At the DFT-PBEsol level, Ba2Pd6AlB in C2/m shows an electronic density of states near the Fermi level (within about 0.4 eV) of 0.383 states/eV per atom.
According to DFT-PBEsol, Mg replacing Mn in β-Mn3Al9Si (site fraction 1/6) (remark: doubtful: the moment doesn't fit the electron count, so bands are partly filled on this k-mesh) has a net spin magnetization integrated over the cell of 2.706 μB and a largest local magnetic moment (spin contribution) of 0.805 μB.
At the DFT-r2SCAN level, Pb replacing Sn in a sheet of ZrTi2Sn2Se10 (site fraction 1/6) shows a cell length a of 3.736 Å, a unit cell dimension b of 32.61 Å, a distance between the outermost atomic planes of 3.365 Å, a mean dopant-site bond length (CN = 6) of 2.802 Å and a ΔA_atom/A_atom of 0.543 %.
At the HSE06+D3(BJ) level, S replacing Cl (site 2 of 3) in monoclinic YBiCl6 in C2, #5 (site fraction 1/24) shows a calculated largest spacing between adjacent energy levels near the Fermi level of 2.731 eV, a calculated E_gap (HOMO-LUMO) of 1.986 eV, a net spin magnetization integrated over the cell of 1 μB and a largest local magnetic moment (spin contribution) of 0.543 μB.
According to DFT-PBEsol, Cr replacing Ti in orthorhombic BTO (BaTiO3) in Amm2, #38 (site fraction 1/8) has a net spin magnetization integrated over the cell of 2 μB and a largest local magnetic moment (spin contribution) of 1.599 μB.
According to LDA (VWN), Sn replacing Ga in D03 Fe3Ga (25% Sn doping) has an electronic density of states near the Fermi level (within about 0.4 eV) of 1.024 states/eV per atom, a spin polarisation of the electronic states near the Fermi level of -34.27 %, a net spin magnetization integrated over the cell of 24.49 μB and a largest local magnetic moment (spin contribution) of 2.515 μB.
At the MS1 level, A15 Ta3Si in Pm-3n, #223 shows an average volume per atom of 16.3 Å^3/atom.
According to DFT-PBEsol, the (001) face of orthorhombic Ag2In in Cmcm, #63 (12.0 Å thick layer) has a work function φ of 4.37 eV.